First-principles data

Sc2TlInSe4 (space group P2/m) | GW (G0W0 from r2SCAN) | calculated electronic band gap 0.8 eV
zirconium chromium nitride (Zr2CrN3) (space group Immm, orthorhombic) | HSE06 | calculated electronic band gap 0.0 eV
silver aluminum indium selenide (AgAl2In3Se8) (space group P-4, tetragonal) | HSE06 | calculated electronic band gap 1.2 eV
As3Se4 (space group R-3m, rhombohedral) | HISS | calculated electronic band gap 0.0 eV
Cd4AsSe2I (space group I-4, tetragonal) | HSE06 | calculated electronic band gap 1.3 eV
Ba2RaAl3Si3H3 (space group R3, rhombohedral) | HSE06 | calculated electronic band gap 1.3 eV
KNaMoO2F4(100) slab (space group P4/nmm, tetragonal), 6.0 Å film | r²SCAN | calculated electronic band gap 2.6 eV
tantalum tungsten carbide (Ta4WC5), (100) film, about 14 Å thick ({211} on the underlying cubic axes), with Nb for the outermost Ta | PBEsol | calculated electronic band gap 0.0 eV
ordered Ba1.5Sr0.5InGaO5 (space group P1, triclinic) | r²SCAN | calculated electronic band gap 2.2 eV
zinc-blende germanium carbide | PBEsol | calculated electronic band gap 1.5 eV
Hf5Zn (space group Cmmm), (010) surface, 12.9 Å film | r²SCAN | calculated electronic band gap 0.0 eV
KSnFBr2 (space group P2_1/m, monoclinic) | HSE12s | calculated electronic band gap 3.7 eV